{"formula": "monoclinic HfO2", "case": "S_O–S_O center, charge +1, spin 1/2, on the O site with 3 Hf at a mean 2.08 Å and the O site with 3 Hf at a mean 2.08 Å, about C1 symmetry, nucleus: Hf with 6 O at 2.04 to 2.26 Å and 1 S at 2.60 Å, 2.6 Å from the atom with the most spin", "xc": "DFT-HSE06", "remark": "this charge is never the stable one", "net spin on the atom (in its Voronoi cell) [electrons]": -0.001, "net d spin on the atom (in its PAW sphere) [electrons]": -0.001}
{"formula": "4H-SiC", "case": "O_i–Si_C center, 4H polytype, charge -1, spin 1/2, on the hexagonal site of C, about Cs symmetry, nucleus: C with 4 Si at 1.86 to 1.89 Å, 3.28 Å from the atom with the most spin", "xc": "r2SCAN on HSE06 geometries", "remark": "this charge is never the stable one", "net spin on the atom (in its Voronoi cell) [electrons]": 0.048}